DFT results

With r2SCAN meta-GGA, we obtain for CrNi6Pd in P4/mmm a ΔHf of 0.05 eV per atom.

Calculations on monoclinic AmI3O9 in No. 14 with r2SCAN meta-GGA yield a ΔHf of -0.93 eV per atom.